Computed values

compound; symmetry; case; theory; remark; result
Sr2PtAuGa12; I4/mmm; -; TASK; -; density of states within about 0.4 eV of the Fermi level 0.239 states/eV per atom
Nb2Fe3Pt3; Pmmm; -; MACE-MPA-0 (machine-learned potential); without LO-TO splitting; top optical phonon 235 cm⁻¹
W2Pd3Pt3; C222; -; PET-OMat-S (machine-learned potential); -; "shear modulus (Hill average) 93.90 GPa; Young's modulus (Hill average) 250.3 GPa; Poisson's ratio (Hill average) 0.333; longitudinal speed of sound in a polycrystal 4.657 km/s; transverse speed of sound in a polycrystal 2.331 km/s; elastic Debye temperature 313.7 K"
MoSiGe; P3_212; -; PET-MAD-S 1.6 (machine-learned potential); -; volume 14.1 Å³ per atom
TiNbSn2As2; P4mm; biaxial ε_∥ = +3%, (001) plane; BEEF-vdW; -; volume 21.3 Å³ per atom
La2Y2In2O; I4/mmm; -; HSE06 hybrid DFT; -; volume 27.5 Å³ per atom
Ba3ZrTi2O9; Amm2; -; AK13; -; mean electron mass 0.89 electron masses
Zr3Pt2Si4; C2/m; biaxial ε_∥ = -0.75%, (010) plane; r2SCAN meta-GGA; -; volume 16.6 Å³ per atom
SrPd2GeP; I4mm; -; RPA@r2SCAN; -; energy of formation -0.78 eV per atom
CaIrFeP2; I-4m2; -; HSE06 hybrid DFT; -; density of states within about 0.2 eV of the Fermi level 0.206 states/eV per atom
Ir3Ag2Cu2; I4mm; -; SevenNet-l3i5 (machine-learned potential); -; "elastic constant C44 61.68 GPa; Poisson's ratio (Hill average) 0.346; longitudinal speed of sound in a polycrystal 4.196 km/s; transverse speed of sound in a polycrystal 2.035 km/s; elastic Debye temperature 276.1 K"
Sr4AuCu3; Pmm2; lattice fixed to that of Ca4AuCu3; MS0; -; density of states within about 0.2 eV of the Fermi level 0.521 states/eV per atom
InSb4Se7; P-3m1; -; optPBE-vdW; -; density of states within about 0.4 eV of the Fermi level 0.250 states/eV per atom
Ni3O4; Cmmm; biaxial ε_∥ = +3%, (001) plane; PET-OMAD-S (machine-learned potential); -; "energy relative to the unstrained cell 11.99 meV/atom; mean in-plane stress, positive in tension 6.619 GPa"
ZrPo; P6_3/mmc; uniaxial strain ε = +1% along [1-100]; r2SCAN meta-GGA; doubtful; mean Fermi velocity 3.513 10⁵ m/s
VPt2S6; R-3; spins alternating (10-11) planes; DFT-LDA; -; net moment 0.00 μB per atom